DFT results

wet-etch step in which aqueous H2O2 breaks the Si-O bond of the SiO2 cluster model SiF3-OSi(OH)3 while keeping its own O-O bond, 3 further explicit waters, etchant at 1 mol/L, associative path; LC-ωPBE-D3(BJ)/SMD//B3LYP-D4 (remark: this method missed its lab check); ΔG‡(25 °C, largest rise from reactants or any earlier minimum) 59.0 kJ mol⁻¹; log10(k_Eyring/s⁻¹) per bond at 25 °C with 1 mol/L etchant 2.5
Si–H bond-breaking reaction of the model silicon cluster Si(SiH3)3-H with OH⁻ in water, 1 further explicit water, etchant at 1 mol/L, associative path; PBE0-D3(BJ)/SMD//B3LYP-D4 (remark: this method missed its lab check; with so few waters the barrier may be far off); ΔG‡(25 °C, largest rise from reactants or any earlier minimum) 49.9 kJ mol⁻¹; log10(k_Eyring/s⁻¹) per bond at 25 °C with 1 mol/L etchant 4.1
the aqueous cleavage of the Ti-O bond of Ti(OH)3-OTi(OH)3 (a cluster model of TiO2) by H2O2 (keeping its O-O bond), 3 further explicit waters, etchant at 1 mol/L, an alternative to the lowest path found, a path on which the metal first binds the new group; PBE0-D3(BJ)/SMD//B3LYP-D4 (remark: this method missed its lab check; the metal has fewer neighbors than in many solids, so may react far more easily than its film; the metal may hold too few waters; ωB97M-V's barriers on metals are below measured ones; forms with a further bridge, which can be much lower, were left out); ΔG‡(25 °C, largest rise from reactants or any earlier minimum) 33.6 kJ mol⁻¹
the aqueous cleavage of the Ge-Ge bond of GeH(GeH3)(OH)-GeH3 (a cluster model of germanium) by HF2⁻ with NH4⁺, 3 further explicit waters, etchant at 1 mol/L, its parts already together, direct path with no adduct; ωB97M-V/SMD//B3LYP-D4 (remark: this method missed its lab check; a lower path may exist; ωB97M-V's barriers for Ge and SiGe are far above those from measured etch rates); ΔG‡(25 °C, largest rise from reactants or any earlier minimum) 137.0 kJ mol⁻¹; decadic logarithm of the Eyring–Polanyi rate per bond in s⁻¹ at 25 °C with the pre-formed etchant complex at 1 mol dm⁻³ -11.2